Computed values

Q: What does rev-vdW-DF2 give for Sn2TaSe2 (P63/mmc)?
A: The mass density is 7.84 g/cc, the ΔE vs. competing phases is 40 meV per atom and the density of states at the Fermi level is 0.55 per eV per atom.

Q: What does TASK give for orthorhombic SnTiO₄ (Pnc2)?
A: The calculated TASK band gap indirectness (E_dir − Eg) is 0.00 eV.

Task: estimate the DD-r²SCANH with spin-orbit coupling result for epsilon-indium sulphide.
Answer: excess of the smallest direct bandgap over the fundamental bandgap at the DD-r2SCANH level 0.23 eV

Q: What does DFT (r2SCAN) give for GdCmCd4 (P6/mmm)?
A: The shear modulus μ is 29 GPa and the modulus of elasticity is 74 GPa.